Calculated properties

We ran r2SCAN+rVV10 on an O vacancy with added 2 H near the interface of amorphous HfO2 on monolayer WSe2 (2.0 Å into the amorphous HfO2 from interface 1) (remark: one site in one model; the defect moves or rebonds away from this site; includes a wider rearrangement of the stack; a lower structure may be missing; not checked against measurements) and found that its passivation reaction energy (negative if exothermic) exchanging atoms with H2 molecules (Fermi level at mid-gap of monolayer WSe2) is -0.57 eV.
When a C atom (bonded to 2 C and N, and to Mo of the surface) of intact adsorbed aniline on adsorbate-free Mo (110) facet (coverage 0.89 per nm²) is calculated with RPBE ΔSCF on r2SCAN+rVV10 geometries (remark: not checked against measurements), the core-level C 1s binding-energy shift (relative to C bonded to N and 2 C in gaseous aniline, after adding the adsorbate-free surface's work function) is -0.95 eV.
We ran LDA on HfO2 (polar orthorhombic, No. 29) doped with Y and Nb on 6.25% and 6.25% of the cation sites respectively ((001) film at +2% biaxial strain, one quasi-random Hf28Y2Nb2O64 cell) (remark: not checked against measurements) and found that its cell length a is 5.293 angstrom, its unit-cell edge b is 5.089 angstrom and its lattice parameter c is 4.945 angstrom.
We ran r2SCAN+rVV10 on monolayer CuInP2S6 in the CuInP2S6-type structure (at -4% biaxial strain, uniform polarization reversal at fixed lattice, starting with the dipole pointing up, s is the path length over all atoms) (remark: not checked against measurements) and found that its energy relative to the start at s = 0.24 Å is 15.9 meV per 10-atom cell, its energy relative to the start at s = 0.47 Å is 41.8 meV per 10-atom cell, its energy relative to the start at s = 0.71 Å is 62.4 meV per 10-atom cell, its energy relative to the start at s = 0.94 Å is 75.2 meV per 10-atom cell, its energy relative to the start at s = 1.17 Å is 83.8 meV per 10-atom cell and its energy relative to the start at s = 1.42 Å is 86.9 meV per 10-atom cell.